{"formula": "Hf₂RhNiCu₂Al₂", "sg": "#115", "xc": "HSE06", "density of states within about 0.2 eV of the Fermi level [states/eV per atom]": 0.424}
{"formula": "D1a MoNi₄", "case": "(001) plane strained biaxially by +3%, remaining dimensions unchanged", "xc": "PBEsol", "density of states within about 0.2 eV of the Fermi level [states/eV per atom]": 1.084, "energy relative to the unstrained cell [meV/atom]": 31.37, "mean in-plane stress, positive in tension [GPa]": 13.85}
{"formula": "YAu₂Sn", "sg": "#139", "xc": "r2SCAN", "density of states within about 0.2 eV of the Fermi level [states/eV per atom]": 0.309, "mean Fermi velocity [10⁵ m/s]": 10.88, "Drude plasma energy (mean over directions) [eV]": 6.778, "Drude plasma energy (in the basal plane) [eV]": 6.788, "Drude plasma energy (along c) [eV]": 6.758, "resistivity times mean free path, ρλ (mean over directions) [10⁻¹⁶ Ω m²]": 11.88}
{"formula": "InNiBi", "sg": "#216", "xc": "LDA (VWN)", "density of states within about 0.2 eV of the Fermi level [states/eV per atom]": 0.436, "mean Fermi velocity [10⁵ m/s]": 7.644}